Computed values

Within HSE06, a vanadium atom occupying a silicon lattice site next to a missing silicon atom in 4H-SiC (4H polytype, charge -1, spin 1, on the hexagonal site of Si and the quasi-cubic site of Si, about Cs symmetry) (remark: such values missed their lab check; not corrected for spin contamination; values under 150 MHz may be the supercell's) is found to have a zero-field splitting D (spin-spin part only) of 1967 MHz and a size of the zero-field splitting E (spin-spin part only) of 123 MHz.
Within PBEsol on HSE06 geometries, the scandium-nitrogen pair (Sc_Al–N_i) in w-AlN (charge +1, spin 1, about Cs symmetry) (remark: such values missed their lab check; not corrected for spin contamination; values under 150 MHz may be the supercell's) is found to have a zero-field splitting D (spin-spin part only) of 16908 MHz and a size of the zero-field splitting E (spin-spin part only) of 76 MHz.